Simulation summary

AgInS2 (Pna2_1)
functional: DFT-r2SCAN
average electron effective mass: 0.15 m0

Br3CdK (Pnma)
functional: HSEsol
formation enthalpy: -1.38 eV/atom

AgAsLi2 (P6_3/mmc)
functional: DFT-r2SCAN
formation enthalpy: -0.55 eV/atom

Na2Hg2Te3 (I213)
functional: HSE06+D3
computed band gap: 1.14 eV

Cl2O2Sr2Zn (I4/mmm)
functional: HSEsol
formation enthalpy: -2.46 eV/atom

CuGe2NdPt (P4/nmm)
functional: DFT-PBE
remark: 4f moments left out
magnetization M: 0.00 μ_B/atom

MgMnMoO4 (Imm2)
functional: DFT-r2SCAN
formation enthalpy: -2.29 eV/atom

NiAuSn2 (P-3m1)
functional: DFT-r2SCAN
mass per unit volume: 10.48 g cm⁻³
energy above the lowest-energy combination of other phases: -27 meV atom⁻¹
cohesion energy: 3.85 eV/atom
electronic density of states at the Fermi level N(E_F): 0.47 per eV per atom

Bi2GaNaRb2 (Ibam)
functional: r2SCAN+rVV10
computed band gap: 0.59 eV

AuCsHg (Imm2)
functional: r2SCAN+rVV10
magnetization M: 0.00 μ_B/atom

BiHoSe (P4/nmm)
functional: DFT-r2SCAN
volume per atom: 26.7 Å³ per atom

Ag2InMg (Fm-3m)
functional: DFT-PBE
mass per unit volume: 7.60 g cm⁻³
cohesion energy: 2.38 eV/atom
electronic density of states at the Fermi level N(E_F): 0.21 per eV per atom

Cr3Ir4O14 (P4_2/mnm)
functional: r2SCAN+U
computed band gap: 0.00 eV

B4CoFe3Y (P2_1/m)
functional: DFT-r2SCAN
volume per atom: 9.9 Å³ per atom

Ca2FeCrO5 (Ima2)
functional: r2SCAN+U
mass per unit volume: 4.06 g cm⁻³

Mn4OS3 (R3m)
functional: DFT-PBE
mass per unit volume: 3.47 g cm⁻³
cohesion energy: 4.27 eV/atom